[a mean-field microkinetic model on r2SCAN+rVV10//rev-vdW-DF2 (worse than guessing on published processes)] thermal Al3Ti ALD with the precursor Ti(CH3)Cl3 pulsed before the co-reactant AlH3(N(CH3)3) on aluminum-terminated Al3Ti(110), doses: 10 Pa for 2 s then 100 Pa for 10 s, with 5 s purges (remark: this model missed its lab check; the model has no sink for the precursor's carbon, so any that stays limits growth; some by-products' volatility is assumed; saturation is unsure, as dense layers rebuild the surface; the cycles deposit an excess of the co-reactant's metal, off the film's composition; the co-reactant alone keeps depositing its own metal): net areal density of Al atoms added per cycle at 200 °C = 2.5e+06 atoms/nm², net areal density of Ti atoms added per cycle at 200 °C = 2.4 atoms/nm²
[HISS] F occupying the oxygen site in amorphous 1:3:2 In-Ga-Zn oxide, for EF at the conduction band minimum and ½F2 and ½O2 reservoirs, at the oxygen site formerly bound to gallium at 1.85, 1.87 and 1.89 Å (remark: a learned potential made the glass; not checked against measurements; one site in one model; the ion has left its site, so it's more like an interstitial near a neutral vacancy): E_f (q = -1) = 0.97 eV
[r2SCAN+rVV10] single Cu atom on a free-standing 1H-MoS2 sheet one layer thick, with one S vacancy on its upper face, stretched 4% biaxially, transition state for permeation through the layer (remark: the top is a crossing of two electronic states): z (mid-plane of the sheet = 0) = -1.03 Å, Bader charge of Cu = 0.34 e, μ_Cu (Hirshfeld) = 0.03 μB, spin moment of the whole cell (N↑ − N↓) = 1 μB, shortest Cu–S interatomic distance = 2.07 Å, shortest Cu–Mo interatomic distance = 2.54 Å
[rev-vdW-DF2] 1,5-cyclooctadiene (cod) adlayer on Rh(111), 1.01 nm² cell, cod: 1,5-cyclooctadiene (remark: not checked against measurements; a forced packing, past saturation): ΔE_ads per adsorbate (mean, 4.0 nm^-2, negative = exothermic) = -1.05 eV
[rev-vdW-DF2] the reaction CCHCHCCCO* → CCHCHCC* + CO* on Mo(111) (remark: the barrier may be too low, as DFT didn't follow the whole path): breaking C–C bond length in the transition state = 2.07 Å, ν‡ (magnitude of the imaginary frequency, fixed slab) = 119 cm⁻¹, net adsorbate charge at the transition state from Bader analysis = -3.09 e, ZPE correction to Ea,fwd = -0.05 eV
[RPBE//rev-vdW-DF2] reaction CHC(CF3)O* + O* → CC(CF3)O* + OH* on the Ir(111) surface (remark: not checked against measurements): energy change of the surface reaction, each species adsorbed on its own = 0.54 eV
[LDA on r2SCAN+rVV10 geometries] (001)-oriented polar orthorhombic Hf0.5Zr0.5O2 film (space group Pca2_1) between two short-circuited CoSi2(110) electrodes, 8 cation layers thick, ordered alloy, fluorite-type CoSi2 strained to match the film, abrupt interfaces, single domain, polarization referenced to cubic fluorite (remark: the same calculation in r2SCAN+rVV10 missed its lab check; includes any change in the interface's bonding): n-type SBH difference between polarization states (away from minus toward the electrode) = -0.10 eV
[r2SCAN+rVV10 on rescaled rev-vdW-DF2 geometries] Cl in place of one Si atom 4.5 Å below the Si-terminated hexagonal MoSi2(10-11) surface (remark: the same calculation in rev-vdW-DF2 missed its lab check on pure metals): formation energy of substitutional Cl on the Si site relative to HCl(g) − 1/2 H2(g) and Si(s) = 4.50 eV
[r2SCAN molecular dynamics] clean W(100) surface, one impact of a neutral 15 eV He atom, perpendicular impact on a slab at 0 K, lateral offsets of 1.08 Å from an uppermost W and 1.44 Å from W lying 1.5 Å below the top, depth positive below the highest host atom (remark: one trajectory, not a mean): instantaneous penetration depth of the projectile at 0.5 fs = -3.32 Å, instantaneous penetration depth of the projectile at 2.9 fs = -2.67 Å, instantaneous penetration depth of the projectile at 5.3 fs = -2.02 Å, instantaneous penetration depth of the projectile at 7.8 fs = -1.37 Å, instantaneous penetration depth of the projectile at 10.5 fs = -0.74 Å, instantaneous penetration depth of the projectile at 13.6 fs = -0.22 Å
[RPBE] 2H-WS2 [P63/mmc], interstitial H, 2H polytype, at the measured lattice, charge 0, Cs symmetry, local vibrational mode: the 3rd highest of 4, a bend or wag of H across its bond to S: harmonic vibrational frequency = 519 cm⁻¹
[HSE06] monoclinic ZrO2, substitutional Si on the Zr site, most stable geometry for each charge state (remark: not checked against measurements): V_rel (q = -1, EF = VBM) = 3.4 Å3, relaxation volume in charge state -1 with the Fermi level at the conduction band minimum = 4.0 Å3
[r2SCAN on HSE06 geometries] zinc blende Si0.5Ge0.5, Ge vacancy defect, an ordered alloy, charge -2, spin 1, about D2d symmetry, nucleus: Ge with 4 Si at 2.40 to 2.42 Å, 6.37 Å from the atom with the most spin, mean of 4 alike (remark: a lower, rearranged state exists; the state is in doubt): net spin within the atom's Voronoi cell = 0.015 electrons
[r2SCAN+rVV10] free-standing (101) slab of polar orthorhombic (Pca21) Hf0.5Zr0.5O2 with 8 cation layers, polar axis c, Hf and Zr in alternate planes, with 1 × (O replaced by N on the positive face and O replaced by F on the negative face) per 37 Å² cell (remark: not checked against measurements): mean nearest-neighbor cation–anion distance in cation layer 7 from the polarization's positive face = 2.136 Å, mean nearest-neighbor cation–anion distance in cation layer 8 from the polarization's positive face = 2.055 Å
[PBEsol] t-ZrO2 (P42/nmc) with 3.12% N on the anion sites and 1.56% compensating O vacancies (per O site), epitaxially constrained to the polar phase's -2% biaxially strained (001) plane, in its own most stable orientation, Zr32O61N2 cell (remark: not checked against measurements): average high-frequency dielectric constant ε∞ = 5.71
[r2SCAN] GaN (P63mc) with Te on 2.78% of the N sites (1.2×10²¹ cm⁻³), periodic array of neutral dopants, at the undoped r2SCAN lattice, no spin-orbit coupling (remark: not checked against measurements): EF − E_CBM = 1.285 eV
[r2SCAN+rVV10] HfO2:Al,Si (P21/c monoclinic), Al on 12.5% and Si on 6.25% of cation sites, compensating vacancies on 3.12% of O sites, relaxed lattice parameters and positions (zero stress), one Hf26Al4Si2O62 SQS, no configurational averaging: average clamped static dielectric constant = 16.8, smallest principal static relative permittivity, strain-clamped = 14.9, middle principal static relative permittivity at fixed strain = 17.2, maximum principal value of the clamped static dielectric tensor (constant strain) = 18.3